DFT results

r2SCAN run on Ba3Au8 [C2/m, monoclinic] finished: crystallographic density Dx = 11.23 g/cm³, formation energy ΔEcp relative to the most competing phases = 19 meV/atom, atomization energy per atom = 3.72 eV atom⁻¹, total DOS at the Fermi energy = 0.29 per eV per atom